DFT results

Crystal; System; Method; Remark; Result
OH-terminated α-cristobalite SiO2(101) with 4.9 single Si-OH groups per nm²; band of the O-H stretch of OH bonded to Hf and Si (one mode per cell) at the reacting site before the step O-HfCl(OH)2* + H2O → O-Hf(OH)3* + HCl (earlier: HfCl4 binds at O-H and loses Cl as HCl, then H2O replaces the grafted group's Cl with OH, releasing HCl (twice)), in-plane cell area of 1.6 nm²; GGA-PBEsol; not checked against measurements; per-cell infrared absorption intensity for light polarized normal to the surface 19 km/mol
H-saturated Si(100)-2×1 (two H per dimer, one on each Si); "band of the bend of CH bonded to two C and Ru (mixed with the C-C stretch of CH bonded to two C and Ru; the 2nd highest in wavenumber of 5 such; 2 modes per cell) at the reacting site after the step Si-H* + Ru(EtCp)(dmpd) → Si-Ru(EtCp)* + Hdmpd (dmpd = 2,4-dimethylpentadienyl), in-plane cell area of 1.2 nm²"; rev-vdW-DF2; "not checked against measurements; the product may have lower forms"; per-cell infrared absorption intensity for light polarized normal to the surface 0.3 km/mol
pristine Mo(110) slab; "band of the rock of CH2 bonded to C and two Mo (mixed with the twist of CH2 bonded to C and two Mo; one mode per cell) at the reacting site after the step Et* → CH2=CH2* + H* (earlier: Et is adsorbed alone), in-plane cell area of 1.1 nm²"; r2SCAN+rVV10; "not checked against measurements; the product may have lower forms"; per-cell infrared absorption intensity for light polarized normal to the surface 0.1 km/mol
β-Si3N4(0001) covered with NH2 (6.0 nm⁻²) and NH (6.0 nm⁻²); "band of the bend of CH bonded to two C and Hf (mixed with the C-C stretch of CH bonded to two C and Hf; the 2nd highest in wavenumber of 5 such; 2 modes per cell) at the reacting site after the step N-H* + HfCp(NMe2)3 → N-Hf(C5H5)(NMe2)2* + HNMe2, in-plane cell area of 1.5 nm²"; GGA-PBEsol; "not checked against measurements; the product may have lower forms"; per-cell infrared absorption intensity for light polarized normal to the surface 0.2 km/mol
a-InGaZnO4, bare surface; "band of the umbrella of CH3 bonded to Al (the higher in wavenumber of 2 such; one mode per cell) at the reacting site before the step AlMe2* → AlMe* + Me* (earlier: AlMe3 monomer dissociates at its bond to Me), in-plane cell area of 1.2 nm²"; GGA-PBEsol; "not checked against measurements; one small patch, and a learned potential made the glass; rough, from few k-points"; per-cell infrared absorption intensity summed over x and y in the surface plane 2.1 km/mol